Simulation summary

- a (111) superlattice of perovskite SrTiO3 and LaScO3, 2 and 2 cation planes in turn, stress-free, space group P1, pseudocubic axes a ≤ b ≤ c, single domain at 0 K and fixed strain: LDA (remark: the same calculation in r2SCAN+rVV10 missed its lab check; the cell is polar, so this may be a frozen ferroelectric's response; omits the quantum motion that keeps real SrTiO3 non-polar) permittivity between fields of ±1 MV/cm (normal to the layers) 48.1, polarization induced by 1 MV/cm (normal to the layers, in the stiffer sense) 4.09 μC/cm², energy density stored at 1 MV/cm (normal to the layers, in the stiffer sense) 2.02 J/cm³, polarization induced by 1 MV/cm (normal to the layers, in the softer sense) 4.25 μC/cm², energy density stored at 1 MV/cm (normal to the layers, in the softer sense) 2.13 J/cm³
- Ruddlesden-Popper phase Ca3Ti2O7, (001) film at 0% biaxial strain, space group Cmc21, the ideal Ruddlesden-Popper cell's axes a ≤ b, single domain at 0 K and fixed strain: LDA (remark: the same calculation in r2SCAN+rVV10 missed its lab check; the cell is polar, so this may be a frozen ferroelectric's response) permittivity between fields of ±1 MV/cm (normal to the film) 24.8, polarization induced by 1 MV/cm (normal to the film) 2.11 μC/cm², energy density stored at 1 MV/cm (normal to the film) 1.05 J/cm³